trigonal MgCdZnO3 (space group P3m1, trigonal); MACE-MPA-0 (machine-learned potential) (remark: doubtful: the cell and its end members may not have kept one structure); energy of mixing from Mg2ZnO3 and Cd2ZnO3 in the P-3m1 structure: 21.34 meV/atom